Computed values

Task: estimate the r²SCAN result for Hf4AuAlN2 [P-6m2].
Answer: imaginary part of the dielectric constant due to interband transitions at 0.5 eV 27, imaginary part of the dielectric constant due to interband transitions at 0.75 eV 33, imaginary part of the dielectric constant due to interband transitions at 1 eV 32, imaginary part of the dielectric constant due to interband transitions at 1.25 eV 33, imaginary part of the dielectric constant due to interband transitions at 1.5 eV 34 and imaginary part of the dielectric constant due to interband transitions at 2 eV 17

Task: estimate the r²SCAN result for W2Ir9Pd [P4/mmm].
Answer: imaginary part of the dielectric constant due to interband transitions at 0.5 eV 104, imaginary part of the dielectric constant due to interband transitions at 0.75 eV 60, imaginary part of the dielectric constant due to interband transitions at 1 eV 63, imaginary part of the dielectric constant due to interband transitions at 1.25 eV 57, imaginary part of the dielectric constant due to interband transitions at 1.5 eV 58 and imaginary part of the dielectric constant due to interband transitions at 2 eV 49

Task: estimate the r²SCAN result for Ti6CoSe2 [P-62m].
Answer: imaginary part of the dielectric constant due to interband transitions at 0.5 eV 59, imaginary part of the dielectric constant due to interband transitions at 0.75 eV 54, imaginary part of the dielectric constant due to interband transitions at 1 eV 37, imaginary part of the dielectric constant due to interband transitions at 1.25 eV 44, imaginary part of the dielectric constant due to interband transitions at 1.5 eV 32 and imaginary part of the dielectric constant due to interband transitions at 2 eV 23

Task: estimate the r2SCAN+rVV10 result for CaInBi [Pnma].
Answer: imaginary part of the dielectric constant due to interband transitions at 3 eV 16 and imaginary part of the dielectric constant due to interband transitions at 5 eV 5.7

Task: estimate the r²SCAN result for Sc3RhPt3 [R-3].
Answer: imaginary part of the dielectric constant due to interband transitions at 3 eV 13 and imaginary part of the dielectric constant due to interband transitions at 5 eV 12

Q: What does r²SCAN give for Mn2CoB2 [P4/mbm]?
A: The imaginary part of the dielectric constant due to interband transitions at 0.5 eV is 93, the imaginary part of the dielectric constant due to interband transitions at 0.75 eV is 50, the imaginary part of the dielectric constant due to interband transitions at 1 eV is 33, the imaginary part of the dielectric constant due to interband transitions at 1.25 eV is 29, the imaginary part of the dielectric constant due to interband transitions at 1.5 eV is 25 and the imaginary part of the dielectric constant due to interband transitions at 2 eV is 20.

Task: estimate the r²SCAN result for Ti2Fe3Al [P6_3/mmc].
Answer: imaginary part of the dielectric constant due to interband transitions at 0.5 eV 65, imaginary part of the dielectric constant due to interband transitions at 0.75 eV 48, imaginary part of the dielectric constant due to interband transitions at 1 eV 41, imaginary part of the dielectric constant due to interband transitions at 1.25 eV 39, imaginary part of the dielectric constant due to interband transitions at 1.5 eV 33 and imaginary part of the dielectric constant due to interband transitions at 2 eV 24

Task: estimate the r²SCAN result for Cu2AuGeS4 [I-42m].
Answer: imaginary part of the dielectric constant due to interband transitions at 3 eV 3.0 and imaginary part of the dielectric constant due to interband transitions at 5 eV 7.7